Compound  Symmetry  Case  Method  Specific surface energy [J m-2]
ordered Mg0.25Cd0.75O  Amm2, orthorhombic  (010)-oriented surface, 4.3 Å film  r2SCAN  2.30